DFT results

Task: estimate the ωB97M-V/SMD//B3LYP-D4 result for Ga–P hydrolysis (cluster: Ga(OH)2(H2O)-PH2, model for: GaP, reagent and solvent: water) (1 further explicit water, in pure water, hydrolysis) (remark: this method missed its lab check; includes the metal's uptake of water; the metal may hold too few waters).
Answer: Gibbs energy of the reactant complex relative to the separated reactants (25 °C) 2.4 kJ/mol, Gibbs energy of the first transition state relative to the separated reactants (3 H transfers, 25 °C) 75.2 kJ/mol, Gibbs energy of the intermediate relative to the separated reactants (with the bond whole and no new group other than water on the metal, 25 °C) 21.2 kJ/mol, Gibbs energy of the second transition state relative to the separated reactants (Ga-O forms and Ga-P breaks, 25 °C) 51.3 kJ/mol and Gibbs energy of the product complex relative to the separated reactants (25 °C) 4.4 kJ/mol